PBEsol run on Mn2Cu9Sb (P4/mmm, tetragonal) finished: ρ = 8.774 g/cm³, mean nearest-neighbour (NN) spacing = 2.557 Å, cell parameter a = 3.756 Å, c-axis length = 10.78 Å, average distance from the Cu site to its 12 nearest neighbors = 2.619 Å
r2SCAN run on Fe3Pd5 (Cmmm, orthorhombic), alternating spin-up and spin-down (100) planes finished: ρ = 10.28 g/cm³, mean nearest-neighbour (NN) spacing = 2.656 Å
r2SCAN run on Mg6Zr3Sc5 (Amm2), Amm2 order with 50% unlike pairs finished: ρ = 3.271 g/cm³, mean nearest-neighbour (NN) spacing = 3.137 Å, cell parameter a = 4.596 Å, cell parameter along the b axis = 4.596 Å, c-axis length = 30.97 Å
r2SCAN run on NbWAl10 (P312) finished: ρ = 4.867 g/cm³, mean nearest-neighbour (NN) spacing = 2.755 Å, cell parameter a = 4.911 Å, c-axis length = 8.928 Å, average distance from the Nb site to its 12 nearest neighbors = 2.813 Å